Calculated properties

## rearranged form of bare β-Si3N4(0001), recoil ejection of N from the surface, kick 25° from the outward normal at a random open azimuth to the N atom, which has 2 N-Si bonds to the surface and is outermost, 1.50 nm² cell at 0 K, one trajectory after a recoil of 9.981 eV
r2SCAN molecular dynamics results
backward pull on the N atom 5.5 fs into the trajectory: 5.17 eV/Å
backward pull on the N atom 10.93 fs into the trajectory: 6.91 eV/Å
backward pull on the N atom 19.22 fs into the trajectory: 2.80 eV/Å
backward pull on the N atom 32.82 fs into the trajectory: 1.42 eV/Å
backward pull on the N atom 53.47 fs into the trajectory: 0.50 eV/Å